Calculated properties

r²SCAN gives a thin (100)-oriented layer of Pt2FeTi (film thickness ca. 8 Å, Miller indices {110} in the underlying tetragonal lattice, Mn substitution at the outermost Fe positions) (remark: doubtful) an electron work function of 4.4 eV. MACE-MPA-0+D3(BJ) (machine-learned potential) gives SnAlO3 in P-31m an elastic stiffness c11 of 208.7 GPa, an elastic stiffness c12 of 87.38 GPa, an elastic stiffness c13 of 53.33 GPa, an elastic stiffness c33 of 135.3 GPa and an elastic stiffness c44 of -5.08 GPa. LDA predicts that neutral S on the Se site in ordered GeS0.5Se0.25Te0.25 in R3m (pure-element reservoirs, 32-atom supercell) (remark: doubtful: it includes the strain energy of another functional's geometry) has a defect formation enthalpy ΔH_f of -0.1 eV. PET-OMat-S (machine-learned potential) predicts that ordered Hf2.5Zr0.5AlC in Amm2 has a Hill-averaged shear modulus G_H of 84.46 GPa, a Young's modulus (Voigt–Reuss–Hill average) of 210.0 GPa, a highest Γ-point phonon frequency of the simulation cell of 570.9 cm-1, a mixing enthalpy with respect to Cmcm Zr3AlC and Cmcm Hf3AlC of -0.689 meV atom⁻¹, a Poisson's ratio (Voigt–Reuss–Hill average) of 0.243 and an aggregate compressional wave velocity V_P of 4.971 km s⁻¹. r²SCAN predicts that Ti3B3N in Cmcm has an atomic volume of 9 Å³/atom. BEEF-vdW gives neutral Ga on the N site (site 1 of 2) in Ga2Hf5N3 in R-3m (40 atoms per supercell) an average DOS within approximately ±0.4 eV of the Fermi level of 0.361 states/eV per atom. PBEsol predicts that the RhLiRb2Br6 (10-10) surface in P-3m1 (thickness t = 12.6 Å) has a surface energy γ of 0.1 J m⁻². r²SCAN+D3(BJ) gives Zn substituting for In in InPS2Se2 in P1 (1 in 6) a ΔE_sub of 1.1 eV. BEEF-vdW predicts that the (110) surface of BaScAuTe3 in Cmcm (4.2 Å film) (remark: doubtful: the cells may differ in a second way, such as a distortion that only some of them made, so their differences needn't come from the stated change) has a theoretical band gap of 0.4 eV. HSE06 predicts that a thin (001)-oriented layer of SnAg4Se5 (about 8 Å thick, with zirconium in place of the outermost tin) has an electron work function of 5.6 eV. HSE06 gives the SnAuSbTe3 (010) surface in P21/m (thickness t = 6.4 Å) (remark: doubtful: it includes the strain energy of another functional's geometry) a surface energy γ of 0.2 J m⁻². HISS predicts that Ti5Te4 in I4/m has an average DOS within approximately ±0.2 eV of the Fermi level of 0.509 states/eV per atom. r²SCAN+SOC predicts that the HfYP2 (11-20) surface in R-3m (thickness t = 3.8 Å) has a surface energy γ of 1.4 J m⁻². r²SCAN gives Ga substituting for Cd in MgCdZn2O4 in I-4m2 (1 in 5) a theoretical widest DOS gap near the Fermi level E_F of 1.213 eV and a theoretical energy gap between occupied and unoccupied states of 0.000 eV. PBEsol gives a N-for-O substitution (2-fold site) in hexagonal potassium lithium sulfate (1 out of 24) a ΔE_sub of 5.1 eV. PBEsol+U gives a vanadium-for-Sn substitution in cubic tin(II) telluride (1 out of 16) a net magnetic moment of the simulation cell (spin only) of 3.003 μB and a largest single-site spin moment (m_max) of 2.685 μB.